V_In centre in the near-interface region of Al2O3 on cation-terminated In0.5Ga0.5As(001), 6.4 Å into the In0.5Ga0.5As from interface 2, the lower cation-terminated (001) face of In0.5Ga0.5As against Al2O3, at a site bonded to 4 As / TASK (remark: one site in one model; the defect moves or rebonds away from this site; the same calculation in HSE06 missed its lab check) / E(+1/-2) − E_V, with E_V of In0.5Ga0.5As 0.25 eV